Calculations on a F-on-O substitution adjacent to an Y-on-Zr substitution in ordered Hf0.5Zr0.5O2 (Pc) (polar orthorhombic phase, Hf and Zr in alternate (001) planes, charge 0, on the O site with 2 Zr at 2.04 to 2.16 Å and 1 Hf at 2.13 Å) with DFT (r2SCAN) (remark: such values missed their lab check) yield a ΔEB(O 1s) w.r.t. perfect bulk (initial-state approx., 1 atom, 2.3 Å from defect center) of -0.21 eV, a ΔEB(O 1s) w.r.t. perfect bulk (initial-state approx., 1 atom, 2.4 Å from defect center) of -0.14 eV, a ΔEB(O 1s) w.r.t. perfect bulk (initial-state approx., 1 atom, 2.5 Å from defect center) of -0.24 eV, a ΔEB(O 1s) w.r.t. perfect bulk (initial-state approx., 1 atom, 2.7 Å from defect center) of 0.09 eV, a ΔEB(O 1s) w.r.t. perfect bulk (initial-state approx., 1 atom, 2.8 Å from defect center) of -0.26 eV and a ΔEB(O 1s) w.r.t. perfect bulk (initial-state approx., 1 atom, 2.9 Å from defect center) of -0.28 eV. Calculations on a Ti-on-Ga substitution adjacent to the O self-interstitial in β-gallium oxide (charge +1, on the Ga site with 6 O at 1.94 to 2.07 Å and the O site with 3 Ga at 1.84 to 1.94 Å) with DFT (r2SCAN) (remark: such values missed their lab check) yield a ΔEB(O 1s) w.r.t. perfect bulk (initial-state approx., 1 atom, 1.0 Å from defect center) of 2.52 eV, a ΔEB(O 1s) w.r.t. perfect bulk (initial-state approx., 1 atom, 1.5 Å from defect center) of 2.89 eV, an O 1s binding energy shift from the defect-free crystal in the initial-state approximation, for one atom 2.1 Å from the defect centre (lower value of 2 site types at this distance) of 0.45 eV, an initial-state O 1s core-level binding energy shift relative to the pristine crystal for an atom 2.1 Å from the defect center (higher value of 2 inequivalent site types at that distance) of 0.86 eV, a ΔEB(O 1s) w.r.t. perfect bulk (initial-state approx., 1 atom, 2.5 Å from defect center) of 0.69 eV and a ΔEB(O 1s) w.r.t. perfect bulk (initial-state approx., 1 atom, 2.6 Å from defect center) of 0.42 eV. With DFT (r2SCAN), we obtain for Ta on Zr's site next to Y on Zr's site in monoclinic ZrO2 (P21/c) (charge 0) (remark: such values missed their lab check) a ΔEB(O 1s) w.r.t. perfect bulk (initial-state approx., 1 atom, 0.6 Å from defect center) of 0.12 eV, an O 1s binding energy shift from the defect-free crystal in the initial-state approximation, for one atom 2.4 Å from the defect centre (lower value of 2 site types at this distance) of -0.28 eV, an initial-state O 1s core-level binding energy shift relative to the pristine crystal for an atom 2.4 Å from the defect center (higher value of 2 inequivalent site types at that distance) of 0.27 eV, a ΔEB(O 1s) w.r.t. perfect bulk (initial-state approx., 1 atom, 2.5 Å from defect center) of -0.29 eV, a ΔEB(O 1s) w.r.t. perfect bulk (initial-state approx., 1 atom, 2.8 Å from defect center) of 0.49 eV and a ΔEB(O 1s) w.r.t. perfect bulk (initial-state approx., 1 atom, 2.9 Å from defect center) of 0.12 eV.